DFT results

(Al,W)-codoped HfO2 in the non-polar Pbcn phase, with Al on 12.5% and W on 6.25% of cation sites, fully relaxed, single Hf26Al4W2O64 SQS
functional: r2SCAN+rVV10
remark: not checked against measurements
energy difference from the polar Pca2_1 phase, E − E(Pca2_1): -24.7 meV per formula unit

reaction Ni(iPr-amd)2(g) + Al(CH3CH(CH2)CH3)3(g) → NiAl(s) + 2 CH3CH(CH3)NC(CH3)NC(CH3)CH3(g) + 3 CH3C(CH2)CH3(g) + 5/2 H2(g), iPr-amd: N,N'-diisopropylacetamidinate
functional: optB88-vdW//rev-vdW-DF2
remark: this method missed its lab check, putting depositions too far uphill
E_elec(products) − E_elec(reactants): 1.80 eV
free energy of reaction, ΔGr, at 200 °C and a partial pressure of 1 bar for each gas: -3.10 eV
free energy of reaction, ΔGr, at 300 °C and a partial pressure of 1 bar for each gas: -3.96 eV
free energy of reaction, ΔGr, at 400 °C and a partial pressure of 1 bar for each gas: -4.82 eV

the reaction Rh(CH2CHCH2)(CO)2* → Rh(CO)2* + CH2CHCH2* on Rh(111) precovered with 6.0 NH per nm², 1.01 nm² cell
functional: harmonic transition-state theory on r2SCAN+rVV10//rev-vdW-DF2
remark: the same calculation in rev-vdW-DF2 missed its lab check on clean surfaces' barriers; the barrier may be too high, as the path starts above the reactants' lowest state; the layer rearranges into a higher form than its reference, and a lower one may exist; DFT didn't follow the whole path; the slab's lower magnetic state isn't used; may be too fast, as any rise to the separated fragments isn't counted
log10(sr) at 300 °C, with sr the reactive sticking coefficient without blocking by the layer: 0.0

hydroxylated monoclinic HfO2(-111) surface (2.3 terminal OH/nm², 2.3 bridging OH/nm²), Si atom (in SiH3; bonded to 3 H, and to 2 O of the surface) of the adsorbed product of the step O-H* + SiH3(NSi2H6) → O-SiH3* + disilazane, adsorbate coverage of 0.76 per nm²
functional: HSE06 ΔSCF on r2SCAN+rVV10 geometries
remark: its lab check passed, but had no case like this; the product may have lower forms
binding energy Eb of the silicon 2p3/2 level with respect to the vacuum level of the surface without adsorbates (calibrated to one measured line): 106.31 eV